Calculated properties

Crystal & Symmetry & System & Functional & Calculated bandgap [eV] \\
\hline
PdAgF$_4$ & C2/m & (100) face, film 3.6 angstroms in thickness & HSE06 & 0.00 \\
Pb$_4$SnSe$_5$ & C2/m & (100) face, film 18.6 angstroms in thickness & r²SCAN+rVV10 & 0.53 \\
Ti$_2$NbIn & P4/mmm & (110) face, film 4.7 angstroms in thickness & PBEsol & 0.00 \\
Y2Pt3Cu & P63/mmc & (10-10) surface, 9.4 Å film & HSE06 & 0.00 \\
Ti$_3$MoRh & Cmcm & (001) face, film 8.8 angstroms in thickness & TM & 0.00 \\
NiSi$_2$P$_3$ & Imm2 & - & WC & 0.00 \\
Hf$_6$HgPb$_2$ & P-62m & - & HISS & 0.00 \\
Ti$_3$Ru$_2$Pt & P4/mmm & (110) face, film 8.8 angstroms in thickness & HSE06 & 0.00 \\
LuAu4 & I4/m & - & r²SCAN & 0.00 \\
Pb$_3$SnSe$_4$ & C2/m & (010) face, film 6.4 angstroms in thickness & PBEsol & 0.00 \\
YIn$_6$ & P4/nbm & - & r²SCAN & 0.00 \\
YFe4Si2 & P42/mnm & (100) surface, 7.0 Å film & HISS & 0.00 \\